Computed values

Q: What does DFT-LDA give for Ru substituting for Fe in FePd2Au (P4/mmm) (1 in 8)?
A: The density of states within about 0.4 eV of the Fermi energy is 0.767 states/eV per atom, the spin polarisation in the vicinity of the Fermi level is -35.14 %, the net spin magnetization integrated over the cell is 25.52 μB and the maximum local spin moment is 3.060 μB.

Task: estimate the HSE06 hybrid DFT result for a (001)-oriented surface of SbAlTe₃ (P1̄) (21.5 Å thick layer).
Answer: ionization potential 4.62 eV

Task: estimate the r2SCAN meta-GGA result for a neutral cadmium vacancy (site 2 of 2) in Mg₃Cd₂ZnSe₆ (P3m1) (48-atom supercell, elemental reference states).
Answer: energy of formation 3.82 eV

Task: estimate the DFT (PBEsol) result for a (100)-oriented surface of Ti₂TaAl₉ (C2/m) (13.7 Å thick layer).
Answer: surface energy σ 1.73 J m-2

Q: What does SCAN give for NaLiMn2Cl6 (R3) (remark: doubtful)?
A: The electron effective mass is 5.59 m0.

Q: What does HISS give for a (010)-oriented surface of Al₅P₃As₂ (Cm) (7.8 Å thick layer)?
A: The computed bandgap energy is 2.28 eV.

Q: What does optB88-vdW give for Nb₃VMo₂Si₂ (Pmm2) (remark: doubtful: it includes the strain energy of another functional's geometry)?
A: The E_f is -0.31 eV/atom.

Q: What does r2SCAN meta-GGA give for a (101̄0)-oriented surface of Sc₂Zn₂O₅ (P3̄m1) (8.3 Å thick layer)?
A: The electron affinity (EA) is 3.70 eV.

Q: What does DFT (PBEsol) give for a vanadium substitutional on tantalum in Mn₂Ta₂O₇ (C2/m) (1 out of 6) (remark: not the ground state)?
A: The energy of substitution is 1.04 eV.

Task: estimate the DFT (PBEsol) result for a (001)-oriented surface of Ag₃Te₂ (P4̄2₁m) (10.2 Å thick layer).
Answer: E_vac − EF 5.01 eV

Q: What does HSE06 hybrid DFT give for a (100)-oriented surface of SrMgPd (Pnma) (15.0 Å thick layer)?
A: The computed bandgap energy is 0.00 eV.

Q: What does r2SCAN meta-GGA give for tin at a substitutional site in hcp cobalt (1 out of 36)?
A: The lattice parameter along the a axis is 2.491 angstrom, the c-axis length is 4.053 angstrom, the mean dopant–neighbour distance over the 12 closest atoms is 2.584 angstrom and the atomic volume change ΔΩ/Ω0 is 2.915 %.

Q: What does r2SCAN meta-GGA give for a neutral Pd vacancy (site 2 of 3) in Y2Pd4Ga3Ge (P-4m2) (30-atom cell)?
A: The density of states within about 0.4 eV of the Fermi energy is 0.469 states/eV per atom.

Task: estimate the r2SCAN+rVV10 result for HgZn₄STe₄ (R3m) (remark: doubtful: the gap is so narrow that the bands may be inverted).
Answer: hole conductivity effective mass (directional harmonic mean) 0.162 m0

Task: estimate the PET-OMAD-S (machine-learned potential) result for CaYRhGa (Amm2).
Answer: shear modulus (VRH average) 22.20 GPa, polycrystalline Young's modulus (Hill) 59.15 GPa, νH 0.332, polycrystalline P-wave velocity 3.986 km/s, speed of sound (shear waves, polycrystal) 1.997 km/s and θD from the mean sound velocity 236.2 K

Task: estimate the PBEsol+DMFT result for Cs₂CoS₂F (P3̄m1).
Answer: maximum long-time d-shell magnetic moment in the paramagnetic phase 0.037 μB and highest instantaneous on-site magnetic moment of the d electrons 1.316 μB

Q: What does r2SCAN meta-GGA give for a (110)-oriented surface of LaPt (Fm3̄m) (4.2 Å thick layer)?
A: The E_vac − EF is 3.18 eV.

Q: What does HSE06 hybrid DFT give for a thin film exposing the (001) face of TiIn (~10 Å slab cut parallel to the {10-10} planes of the hexagonal parent structure) (remark: doubtful: the cells may be in different spin or electronic states, so their differences needn't come from the stated change)?
A: The density of states within about 0.2 eV of the Fermi energy is 0.834 states/eV per atom.

Q: What does r2SCAN meta-GGA give for Pd substituting for Al (site 3 of 3) in RuAl6 (Cmcm) (1 in 24)?
A: The density of states within about 0.4 eV of the Fermi energy is 0.257 states/eV per atom.

Task: estimate the r2SCAN+SOC result for Ba3Sr3La2In8 (I4/mmm) (remark: doubtful: it includes the strain energy of another functional's geometry).
Answer: alloy formation enthalpy from the P4/mmm parent compounds Sr₃LaIn₄ and Ba₃LaIn₄ 3.792 meV atom⁻¹

Q: What does AM05 give for Ba2Sr2O3 (Cmm2)?
A: The E_f is -2.23 eV/atom.

Task: estimate the DFT (PBEsol) result for a neutral arsenic self-interstitial in Hf₄Sb₂AsP (P3̄m1) (32-atom supercell, elemental reference states).
Answer: energy of formation 3.17 eV

Q: What does r2SCAN meta-GGA give for the (001) surface of EuVO4 (I41/a) (8.5 Å film)?
A: The surface energy σ is 0.79 J m-2.

Task: estimate the N12 result for Y substituting for Ba in BaCa2Mg (C2/m) (1 in 8) (remark: doubtful: it includes the strain energy of another functional's geometry).
Answer: energy of substitution 0.35 eV